Calculated properties

With DFT-r2SCAN, we obtain for N_O near the a-HfO2/a-InGaZn4O7 interface (z = 0.8 Å into a-InGaZn4O7 (z = 0 at interface 2), bonding neighbors: 1 Hf, 1 In, 2 Zn) (remark: one site in one model; a metastable level in HSE06; the glass itself may hold the carrier; includes a wider rearrangement of the stack; not converged with the cell's size; the same calculation in HSE06 missed its lab check) a transition level above valence band of amorphous InGaZn4O7 (+3/+2) of 1.07 eV.